DFT results

| formula | symmetry | case | theory | result | measured |
|---|---|---|---|---|---|
| B2 ScPd | - | - | r2SCAN meta-GGA | density 7.03 g/cm³; energy above competing phases -66 meV/atom; cohesive energy 4.97 eV/atom; states at Fermi level 0.60 per eV per atom | - |
| SrAg4In8 | I4/mmm | - | r2SCAN meta-GGA | density 7.97 g/cm³; energy above competing phases 28 meV/atom; cohesive energy 2.67 eV/atom; states at Fermi level 0.30 per eV per atom | - |
| Cs16Ag8Sc7GaBr48 | Fm-3m | - | HSEsol | density 4.66 g/cm³; energy above competing phases 11 meV/atom | - |
| Ga2Al2GeO8 | C2/m | - | r2SCAN meta-GGA | density 4.91 g/cm³; energy above competing phases 5 meV/atom; cohesive energy 5.53 eV/atom | - |
| CsScTe2 | P63/mmc | no spin | r2SCAN meta-GGA | density 4.97 g/cm³; cohesive energy 3.78 eV/atom | - |
| ErSF | P4/nmm | - | r2SCAN+rVV10 | density 7.83 g/cm³; energy above competing phases -29 meV/atom | density 7.63 g/cm³ (tetragonal PbFCl type, X-ray density) |
| Fe2P-type Pt2Ge | P-62m | - | optB86b-vdW | density 16.48 g/cm³; energy above competing phases 30 meV/atom; states at Fermi level 0.20 per eV per atom | - |
| Nb4Rh | R-3m | - | r2SCAN meta-GGA | density 9.24 g/cm³; energy above competing phases 81 meV/atom; cohesive energy 6.39 eV/atom; states at Fermi level 0.76 per eV per atom | - |
| Pu2Ni3Si | P63/mmc | - | r2SCAN meta-GGA | density 12.66 g/cm³; energy above competing phases -29 meV/atom; cohesive energy 4.69 eV/atom; states at Fermi level 0.84 per eV per atom | - |
| cubic Laves phase ScAl2 | - | - | r2SCAN meta-GGA | density 3.05 g/cm³; energy above competing phases -51 meV/atom; cohesive energy 4.27 eV/atom; states at Fermi level 0.57 per eV per atom | density 3.017 g/cm³ (X-ray density) |
| Ca3Au4Ga7 | Immm | - | r2SCAN meta-GGA | density 8.49 g/cm³; energy above competing phases 41 meV/atom; cohesive energy 3.39 eV/atom; states at Fermi level 0.33 per eV per atom | - |
| Ho8Cu8AuPb7 | Fmm2 | - | r2SCAN meta-GGA | density 11.05 g/cm³; energy above competing phases 97 meV/atom; states at Fermi level 0.39 per eV per atom | - |
| PbTi2SnO6 | Amm2 | - | r2SCAN meta-GGA | density 6.40 g/cm³; energy above competing phases 46 meV/atom; cohesive energy 5.76 eV/atom | - |
| MoCoB2 | Pnma | spin polarisation off | r2SCAN meta-GGA | density 8.12 g/cm³; cohesive energy 6.04 eV/atom; states at Fermi level 0.633 per eV per atom | - |
| CuTl2As | Cmcm | - | r2SCAN meta-GGA | density 8.81 g/cm³; energy above competing phases 57 meV/atom; cohesive energy 2.73 eV/atom; states at Fermi level 0.19 per eV per atom | - |
| ordered Mg0.5Hg0.5O | R-3m | - | r2SCAN meta-GGA | density 8.04 g/cm³; energy above competing phases -1 meV/atom; cohesive energy 3.65 eV/atom | - |
| NbS | P-6m2 | - | r2SCAN meta-GGA | density 6.64 g/cm³; energy above competing phases 83 meV/atom; cohesive energy 5.76 eV/atom; states at Fermi level 0.63 per eV per atom | - |
| BaMn2O4 | Pbcm | - | r2SCAN+rVV10 | density 5.69 g/cm³; energy above competing phases 68 meV/atom; cohesive energy 5.36 eV/atom | - |
| WRh5 | Cmmm | - | revTPSS | density 13.99 g/cm³; states at Fermi level 0.74 per eV per atom | - |
| Co2AsTe2 | P63/mmc | - | r2SCAN meta-GGA | density 7.25 g/cm³; energy above competing phases 33 meV/atom; cohesive energy 3.52 eV/atom; states at Fermi level 0.42 per eV per atom | - |
| Co(ClO4)2 | R-3 | - | r2SCAN+rVV10 | density 3.11 g/cm³; energy above competing phases 195 meV/atom; cohesive energy 2.96 eV/atom | Co(ClO4)2 (R-3m): density 2.95 g/cm³ |
| Pd (palladium) | - | - | r2SCAN+rVV10 | density 11.97 g/cm³; energy above competing phases 0 meV/atom; cohesive energy 4.45 eV/atom; states at Fermi level 1.36 per eV per atom | density 12.02 g/cm³ (at STP), cohesive energy 91 kcal/mol (heat of atomisation) |
| orthorhombic palladium disulfide | - | - | r2SCAN+rVV10 | density 4.95 g/cm³; energy above competing phases -30 meV/atom; cohesive energy 3.88 eV/atom | density 4.75 g/cm³ |
| Sc2GeO5 | C2/c | - | r2SCAN+rVV10 | density 4.08 g/cm³; energy above competing phases 57 meV/atom; cohesive energy 6.47 eV/atom | - |
| BiSb2Se4 | Cmcm | - | r2SCAN+rVV10 | density 6.68 g/cm³; energy above competing phases 106 meV/atom; cohesive energy 2.93 eV/atom; states at Fermi level 0.45 per eV per atom | - |
| Bi7IrAs8S24 | P1 | - | r2SCAN+rVV10 | density 5.35 g/cm³; energy above competing phases 76 meV/atom; cohesive energy 3.35 eV/atom | - |
| Sc6Zr2N | C2/c | - | r2SCAN meta-GGA | density 3.97 g/cm³; energy above competing phases 57 meV/atom; cohesive energy 4.92 eV/atom; states at Fermi level 0.73 per eV per atom | - |
| CuCd2GaS4 | I-4 | - | r2SCAN meta-GGA | density 4.65 g/cm³; energy above competing phases 13 meV/atom; cohesive energy 3.33 eV/atom | - |
| In4SnTe7 | Pmn21 | - | r2SCAN+rVV10 | density 5.40 g/cm³; energy above competing phases 37 meV/atom; cohesive energy 2.99 eV/atom | - |
| La3PdCu3 | Imm2 | - | r2SCAN meta-GGA | density 7.12 g/cm³; energy above competing phases 40 meV/atom; cohesive energy 4.27 eV/atom; states at Fermi level 0.72 per eV per atom | - |
| CuC4NH3I | P-1 | - | r2SCAN meta-GGA | density 3.15 g/cm³; energy above competing phases 187 meV/atom; cohesive energy 4.78 eV/atom | - |
| La3Nd2Sn4 | P21/c | - | r2SCAN+rVV10 | density 6.77 g/cm³; energy above competing phases -2 meV/atom; states at Fermi level 0.40 per eV per atom | - |